Simulation summary

MgAl2SiO6 (P21/c)
functional: r2SCAN meta-GGA
formation energy: -3.2 eV/atom

Ag₄TeO₅ (#15)
functional: r2SCAN meta-GGA
K0: 66 GPa

GaSrS₃ (#5)
functional: r2SCAN meta-GGA
theoretical smallest direct band-gap energy Eg,dir: 1.79 eV

Al2IrO6 (C2)
functional: r2SCAN meta-GGA
V/N: 9 A^3/atom

W₂Si₂O₇ (#12)
functional: r2SCAN+U
shear modulus: 69 GPa
Young's modulus E: 184 GPa

Cu₃NaO₄ (#223)
functional: r2SCAN+U
largest atom-resolved magnetic moment: 0.47 μB
saturation magnetization: 0.07 T
absolute DOS spin polarization at EF: 47 %
lowest energy among non-FM spin configurations, referenced to FM: -18.9 meV per magnetic atom

MgLa₂GeO₆ (#43)
functional: r2SCAN meta-GGA
net spin moment: 0.0 μB/atom

TiCo2Zn (Fm-3m)
functional: r2SCAN meta-GGA
largest atom-resolved magnetic moment: 1.17 μB
saturation magnetization: 0.00 T
absolute DOS spin polarization at EF: 0.00 %
lowest energy among non-FM spin configurations, referenced to FM: -44.6 meV per magnetic atom

In₅Cs₉Si₇O₂₆ (#146)
functional: r2SCANh
formation energy: -2.4 eV/atom

ordered Cr₂Se₀.₅S₂.₅ (#5)
functional: r2SCAN+rVV10
D_calc: 4.27 g cm⁻³
decomposition energy ΔEd (compound minus competing phases): 16 meV/atom
E_coh: 4.31 eV/atom

praseodymium trihydride (#12)
functional: DFT (PBEsol)
shear modulus: 35 GPa
Young's modulus E: 92 GPa

AuPaTh₂As₂(011̄3) surface (#164)
functional: r2SCAN+rVV10
workfunction: 3.3 eV

InCdPd₂Co₂Sc₂ (#99), double counting: fixed, bands: pbesol, kelvin: 600
functional: PBEsol+DMFT at 600 K with a fixed double counting
minimum of the magnetic-ion character at the VBM and at the CBM (DMFT, 0 if gapless or if the gap is set by a wide band): 0.00 %

Zr₃Sc₃Si₂P₄S₂₄Cl (#1)
functional: r2SCAN+rVV10
shear modulus: 10 GPa
Young's modulus E: 26 GPa

AlBeMn₄B₄ (#47)
functional: r2SCAN meta-GGA
theoretical E_gap: 0.0 eV

Cu₂NiGeP₄ (#1)
functional: r2SCAN+rVV10
V/N: 16 A^3/atom

silicon dioxide (#152)
functional: diffusion Monte Carlo on cohesion (with LDA's fixed nodes)
cohesive energy E_coh from diffusion quantum Monte Carlo: 6.55 eV/atom
experimental value: cohesive energy 1851 kJ/mol (quartz, 0 K)

VKH₃ (#221)
functional: r2SCAN+rVV10
net spin moment: 0.0 μB/atom

TaScFeO₅ (#9)
functional: r2SCAN+U
largest atom-resolved magnetic moment: 3.38 μB
saturation magnetization: 0.00 T
lowest energy among non-FM spin configurations, referenced to FM: -26 meV per magnetic atom

Mo₂NbTiYO₁₂ (#8)
functional: HSE06+D3
HSE06 bulk modulus: 63 GPa
G_HSE06: 40 GPa
elastic modulus E at the HSE06 level: 99 GPa

Ti2Zn3Ge (Cmcm)
functional: r2SCAN meta-GGA
V/N: 15 A^3/atom

InY₄N₅ (#87)
functional: DFT (PBEsol)
shear modulus: 108 GPa
Young's modulus E: 266 GPa

Ga₂PtCoTe₆ (#12)
functional: r2SCAN+rVV10
net spin moment: 0.0 μB/atom

RuTiO₄ (#88)
functional: r2SCAN meta-GGA
largest atom-resolved magnetic moment: 0.99 μB
saturation magnetization: 0.00 T
lowest energy among non-FM spin configurations, referenced to FM: -145 meV per magnetic atom

Pt₅CrNb (#129)
functional: r2SCAN meta-GGA
D_calc: 17.44 g cm⁻³
decomposition energy ΔEd (compound minus competing phases): 6 meV/atom
E_coh: 6.06 eV/atom
Fermi-level density of states: 0.54 per eV per atom

Si2O3S (P21)
functional: r2SCAN+rVV10
D_calc: 2.39 g cm⁻³
decomposition energy ΔEd (compound minus competing phases): 82 meV/atom
E_coh: 5.94 eV/atom

AlZn₃Sb₃ (#137)
functional: r2SCAN+rVV10
D_calc: 5.38 g cm⁻³
decomposition energy ΔEd (compound minus competing phases): 59 meV/atom
E_coh: 2.49 eV/atom
Fermi-level density of states: 0.04 per eV per atom

CoFe₄B₃ (#63)
functional: r2SCAN+DMFT at 600 K with a fixed double counting
minimum of the magnetic-ion character at the VBM and at the CBM (DMFT, 0 if gapless or if the gap is set by a wide band): 0.00 %

SiSb₄ (#11)
functional: r2SCAN+rVV10
V/N: 29 A^3/atom

Ni₄Li₅N₄ (#187), j: 0.2, double counting: fixed, bands: pbesol, kelvin: 600
functional: PBEsol+DMFT at 600 K with J = 0.2 eV and a fixed double counting
minimum of the magnetic-ion character at the VBM and at the CBM (DMFT, 0 if gapless or if the gap is set by a wide band): 0.00 %

IrMn₂ (#63)
functional: r2SCAN meta-GGA
D_calc: 12.10 g cm⁻³
decomposition energy ΔEd (compound minus competing phases): -9 meV/atom
E_coh: 4.94 eV/atom
Fermi-level density of states: 0.45 per eV per atom

FeCr₂P₃ (#14)
functional: r2SCAN meta-GGA
D_calc: 5.54 g cm⁻³
E_coh: 4.11 eV/atom
Fermi-level density of states: 0.338 per eV per atom